Simulation summary

Task: estimate the HSE06 result for CrAu₄ (space group I4/m, no. 87) (remark: not the ground state; without LO-TO splitting).
Answer: highest zone-center phonon frequency 176 cm-1

Q: What does PET-OMAD-S (machine-learned potential) give for In₃GaAlSb₅ (space group Imm2, no. 44) (remark: without LO-TO splitting)?
A: The highest zone-center phonon frequency is 308 cm-1.

Q: What does r2SCAN give for Zr₄Hf₄SiGe₃ (space group I4mm, no. 107) (remark: without LO-TO splitting)?
A: The highest zone-center phonon frequency is 323 cm-1.

Q: What does MACE-MPA-0 (machine-learned potential) give for CaCdSn (space group P63mc) (on the lattice of SrCdSn) (remark: without LO-TO splitting)?
A: The highest zone-center phonon frequency is 148 cm-1.